DFT results

According to MACE-MPA-0 (machine-learned potential), Bi(Se) (next to 3 Hg and 1 Zn) in HgZnSe₂ (space group P3m1) (1 in 16) has a substitution energy of 1.6 eV. According to DFT-PBEsol, a vanadium atom occupying a tungsten lattice site in cubic Laves phase HfW₂ (1 in 16) (remark: doubtful: it includes the strain energy of another functional's geometry) has a substitution energy of 0.0 eV. At the DFT-PBEsol level, Pb substituting for Mo in Mo (space group Im-3m) (1 in 32) shows a substitution energy of 2.0 eV. At the PET-OMAD-S (machine-learned potential) level, Mg(Cu) (site 1 of 2) in Cu₂InGaSe₄ (space group I4̄) (1 in 8) shows a substitution energy of -1.3 eV. At the rev-vdW-DF2 level, P(S) in TiPtS₂Se₂ (space group P3̄m1) (1 in 8) shows a substitution energy of 1.6 eV. At the DFT-r2SCAN level, P(C) (next to 4 Ta) in TaSiC₂ (space group P6₃mc) (1 in 24) (remark: doubtful: it includes the strain energy of another functional's geometry) shows a substitution energy of 0.9 eV. At the optB88-vdW level, Ga(Zn) in ZnSiSb₂ (space group R3m) (1 in 7) (remark: doubtful: it includes the strain energy of another functional's geometry) shows a substitution energy of -0.3 eV. At the DFT (LDA) level, As(Si) (next to 4 Pd, 2 Pt and 2 Si) in PtPdSi₂ (space group Pmc2₁) (1 in 16) shows a substitution energy of 1.0 eV. At the DFT-PBEsol level, Bi substituting for Ta in TaNb2WRu2 (space group P4mm) (1 in 4) shows a substitution energy of 2.6 eV. According to PET-OMat-S (machine-learned potential), Pt(Ir) in A15 Ti₃Ir (1 in 8) has a substitution energy of -0.3 eV. According to DFT-PBE, Cu(Zn) (site 1 of 3) in Cd₃Zn₃S₅Te (space group P3m1) (1 in 9) (remark: doubtful) has a substitution energy of 1.6 eV. At the r2SCAN+rVV10 level, As(S) (next to 3 Mo) in TaMoS₂Te₂ (space group P3m1) (1 in 8) (remark: doubtful: it includes the strain energy of another functional's geometry) shows a substitution energy of 1.5 eV.